Compound & Symmetry & Case & Theory & E_surf [J m-2] \\
\hline
V2CP MAX phase & P63/mmc & (10-11) surface & DFT-r2SCAN & 2.1 \\
Hf₃ZnO (211) & Pm-3m & - & DFT-r2SCAN & 1.5 \\
V₇W₂Mo₂ (010) & C2/m & - & DFT-r2SCAN & 2.9 \\
Ca2Mg(CO3)3 & P31c & (0001) surface & DFT-r2SCAN & 0.8 \\
BaSrCu₂O₄ (102) & P4/mmm & - & DFT-r2SCAN & 0.9 \\
BaGdPd₂P₂ (11-28) & P6₃/mmc & - & DFT-r2SCAN & 1.0 \\
Sc₂TeSe₂ (010) & C2/m & - & DFT-r2SCAN & 0.5 \\
LaPtSi₂ (111) & Cmcm & - & DFT-r2SCAN & 1.3 \\